{"compound": "Cu2SrO3", "space_group": "Cmmm", "system": "Ca substituting for Cu (Ca_Cu), 1/12 substitution", "method": "r2SCAN", "near-Fermi-level density of states (DOS, window half-width ≈ 0.4 eV) [states/eV per atom]": 0.301}
{"compound": "Sn2AuPdLa", "space_group": "P4/nmm", "method": "HSEsol", "near-Fermi-level density of states (DOS, window half-width ≈ 0.4 eV) [states/eV per atom]": 0.344}
{"compound": "Ni9VSc2", "space_group": "P4/mmm", "system": "Cr substituting for vanadium (Cr_V), 1/4 substitution", "method": "HSE06", "near-Fermi-level density of states (DOS, window half-width ≈ 0.4 eV) [states/eV per atom]": 0.308}
{"compound": "Ti5Ni7", "space_group": "P-3m1", "system": "Al substituting for Ni (12-fold site), 1 in 21", "method": "HSE03", "near-Fermi-level density of states (DOS, window half-width ≈ 0.4 eV) [states/eV per atom]": 0.866}
{"compound": "AlZnCa6", "space_group": "C2/m", "system": "neutral interstitial Zn (Zn_i), simulation box of 32 atoms", "method": "PBEsol", "near-Fermi-level density of states (DOS, window half-width ≈ 0.4 eV) [states/eV per atom]": 0.858}
{"compound": "CdSnGePAs", "space_group": "P1", "system": "Te substituting for As, 1 in 7", "method": "HSE06", "near-Fermi-level density of states (DOS, window half-width ≈ 0.4 eV) [states/eV per atom]": 0.114}
{"compound": "chromium aluminum carbide", "space_group": "R-3m", "method": "HISS", "remark": "doubtful: the result may owe much to the strain of another method's geometry", "near-Fermi-level density of states (DOS, window half-width ≈ 0.4 eV) [states/eV per atom]": 0.282, "spin polarization P close to the Fermi level [%]": 0.01, "maximum site-projected spin moment [μ_B]": 2.546}
{"compound": "In2Zr8TiHf", "space_group": "C2/m", "method": "PBEsol", "near-Fermi-level density of states (DOS, window half-width ≈ 0.4 eV) [states/eV per atom]": 1.194, "Voigt–Reuss–Hill shear modulus [GPa]": 36.97, "Young's modulus E in the Hill approximation [GPa]": 99.09, "maximum phonon frequency at Γ (simulation cell) [cm^-1]": 190.2, "mixing enthalpy with respect to Cmmm HfZr4In and Cmmm TiZr4In [meV/atom]": 2.227, "Poisson's ratio from the Hill-averaged bulk and shear moduli": 0.340}
{"compound": "pyrochlore Mo2Y2O7", "system": "Bi substituting for Mo (Bi_Mo), 1/8 substitution", "method": "SOGGA", "near-Fermi-level density of states (DOS, window half-width ≈ 0.4 eV) [states/eV per atom]": 0.278, "spin polarization P close to the Fermi level [%]": 68.18, "M_tot per cell [μ_B]": 13, "maximum site-projected spin moment [μ_B]": 1.964}
{"compound": "Si6GeSn5", "space_group": "Cm", "method": "vdW-DF3-opt1", "near-Fermi-level density of states (DOS, window half-width ≈ 0.4 eV) [states/eV per atom]": 0.119}
{"compound": "NiMoB2", "space_group": "Pnma", "method": "HSE06", "near-Fermi-level density of states (DOS, window half-width ≈ 0.4 eV) [states/eV per atom]": 0.194}
{"compound": "MoTiHf2N2", "space_group": "Amm2", "system": "C substituting for N (C_N) (next to 4 Hf, 1 Mo and 1 Ti), 1/8 substitution", "method": "HSE06", "near-Fermi-level density of states (DOS, window half-width ≈ 0.4 eV) [states/eV per atom]": 0.341}
{"compound": "Ti2Fe3Ge2", "space_group": "R3m", "system": "Pt substituting for Fe (site 2 of 3), 1 in 12", "method": "LDA", "near-Fermi-level density of states (DOS, window half-width ≈ 0.4 eV) [states/eV per atom]": 0.893, "spin polarization P close to the Fermi level [%]": -30.14, "M_tot per cell [μ_B]": 4.198, "maximum site-projected spin moment [μ_B]": 0.937}
{"compound": "SnAg4Sr2Ge3", "space_group": "P-4m2", "method": "r²SCAN+D3(BJ)", "near-Fermi-level density of states (DOS, window half-width ≈ 0.4 eV) [states/eV per atom]": 0.388}
{"compound": "Sr5InGe2", "space_group": "Fmmm", "system": "Al substituting for In, 1 in 4", "method": "r²SCAN+rVV10", "near-Fermi-level density of states (DOS, window half-width ≈ 0.4 eV) [states/eV per atom]": 0.722}
{"compound": "AlCuPt2", "space_group": "P4/mmm", "system": "Hg substituting for Al (Hg_Al), 1/8 substitution", "method": "PBEsol", "near-Fermi-level density of states (DOS, window half-width ≈ 0.4 eV) [states/eV per atom]": 0.241}
{"compound": "Al4Mg8Ba", "space_group": "I4/mmm", "system": "neutral interstitial Ba (Ba_i), simulation box of 52 atoms", "method": "r²SCAN-L", "near-Fermi-level density of states (DOS, window half-width ≈ 0.4 eV) [states/eV per atom]": 0.421}
{"compound": "Mn2Pd3Ag5Au", "space_group": "Cm", "method": "PBEsol", "near-Fermi-level density of states (DOS, window half-width ≈ 0.4 eV) [states/eV per atom]": 0.402, "spin polarization P close to the Fermi level [%]": -27.76, "maximum site-projected spin moment [μ_B]": 4.064, "mixing enthalpy with respect to C2/m Mn2Pd3Au6 and C2/m Mn2Pd3Ag6 [meV/atom]": -2.464}
{"compound": "ThBrCl", "space_group": "P2_1/m", "system": "S substituting for Br (S_Br), 1/8 substitution", "method": "rMS-RPBEl", "near-Fermi-level density of states (DOS, window half-width ≈ 0.4 eV) [states/eV per atom]": 0.456}
{"compound": "AlPtY2", "space_group": "P4/mmm", "system": "neutral Pt antisite on the Al site (Pt_Al), simulation box of 32 atoms", "method": "SCAN+rVV10", "near-Fermi-level density of states (DOS, window half-width ≈ 0.4 eV) [states/eV per atom]": 0.442}
{"compound": "Al3CuNi", "space_group": "P3m1", "system": "Fe substituting for Ni (Fe_Ni), 25% Fe substitution", "method": "PBEsol", "near-Fermi-level density of states (DOS, window half-width ≈ 0.4 eV) [states/eV per atom]": 0.277}
{"compound": "Zn3Rh2Y", "space_group": "P6/mmm", "system": "neutral missing Y atom (v_Y), simulation box of 36 atoms", "method": "GAM", "near-Fermi-level density of states (DOS, window half-width ≈ 0.4 eV) [states/eV per atom]": 0.617}
{"compound": "Ta3B4", "space_group": "Immm", "method": "HSE06", "near-Fermi-level density of states (DOS, window half-width ≈ 0.4 eV) [states/eV per atom]": 0.232}
{"compound": "MgPd4Zn3", "space_group": "P4/mmm", "method": "r2SCAN", "near-Fermi-level density of states (DOS, window half-width ≈ 0.4 eV) [states/eV per atom]": 0.236}
{"compound": "Al4Cu5Co", "space_group": "C2/m", "system": "neutral Co antisite on the Cu site (Co_Cu) (next to 5 Al, 2 Co and 4 Cu), simulation box of 30 atoms", "method": "BEEF-vdW", "near-Fermi-level density of states (DOS, window half-width ≈ 0.4 eV) [states/eV per atom]": 0.535, "spin polarization P close to the Fermi level [%]": -36.64, "M_tot per cell [μ_B]": 4.703, "maximum site-projected spin moment [μ_B]": 1.267}
{"compound": "BaRh2B2", "space_group": "I4/mmm", "system": "neutral B vacancy, 25-atom cell", "method": "r2SCAN", "near-Fermi-level density of states (DOS, window half-width ≈ 0.4 eV) [states/eV per atom]": 0.362}
{"compound": "Ru6NbTa2Ti3", "space_group": "P-3m1", "system": "Zr substituting for Ta (Zr_Ta), 1/8 substitution", "method": "HISS", "near-Fermi-level density of states (DOS, window half-width ≈ 0.4 eV) [states/eV per atom]": 0.452}
{"compound": "rhombohedral CuLaO3", "system": "Al substituting for Cu (Al_Cu), 1/8 substitution", "method": "PBEsol", "near-Fermi-level density of states (DOS, window half-width ≈ 0.4 eV) [states/eV per atom]": 0.281}
{"compound": "SnCoMn2", "space_group": "F-43m", "method": "PBEsol", "remark": "doubtful", "near-Fermi-level density of states (DOS, window half-width ≈ 0.4 eV) [states/eV per atom]": 0.981, "spin polarization P close to the Fermi level [%]": 51.93, "maximum site-projected spin moment [μ_B]": 2.970}
{"compound": "Mn2FePt2Ni7", "space_group": "Cmmm", "system": "neutral Ni-on-Mn antisite, 24-atom cell", "method": "PBEsol", "near-Fermi-level density of states (DOS, window half-width ≈ 0.4 eV) [states/eV per atom]": 1.077, "spin polarization P close to the Fermi level [%]": -20.79, "M_tot per cell [μ_B]": 26.02, "maximum site-projected spin moment [μ_B]": 3.300}
{"compound": "HfWSi", "space_group": "Pnma", "system": "neutral Hf vacancy, 24-atom cell", "method": "r²SCAN+SOC", "near-Fermi-level density of states (DOS, window half-width ≈ 0.4 eV) [states/eV per atom]": 0.298}
{"compound": "CrW8", "space_group": "I4/mmm", "method": "r2SCAN", "near-Fermi-level density of states (DOS, window half-width ≈ 0.4 eV) [states/eV per atom]": 0.468}